Simulation summary

With DFT-r2SCAN, we obtain for the (100) surface of NiAlSb in F-43m (no spin) a surface energy of 1.1 J/m².
Calculations on LiSrP in P-6m2 with DFT-r2SCAN yield a density of 3.09 g/cm³, an energy above competing phases of 89 meV/atom and a cohesive energy of 3.32 eV/atom.